Formula, Space group, Theory, Lightness (L*), CIE 1976 a* coordinate, b*, C* (CIELAB color)
TaIrGa, P-62m, DFT-r2SCAN, 78, -2, -2, 3
InSb2Te, "P4/mmm, no. 123", r2SCAN+rVV10, 87, 4, -2, 4